Calculated properties

Sc₄ZrGa₅ (P4/mmm, no. 123) by r2SCAN meta-GGA -> 4p orbital population per Ga atom (occupied states) 2.4, occupied Ga 4p band centre relative to EF -2.66 eV